First-principles data

Compound	Space group	Functional	Remark	Density of states within about 0.2 eV of the Fermi energy [states/eV per atom]
Ba4MgIn	P4/mmm	HISS	doubtful	0.662
In2CuAgNi2	P3m1	r²SCAN+rVV10	-	0.448